Computed values

Q: What does DFT-r2SCAN give for the (221) surface of MgCu (Pm3̄m)?
A: The surface energy is 1.24 J/m².

Q: What does DFT-r2SCAN give for YCrC₂ (P6₃/mmc)?
A: The energy of formation is -0.28 eV per atom.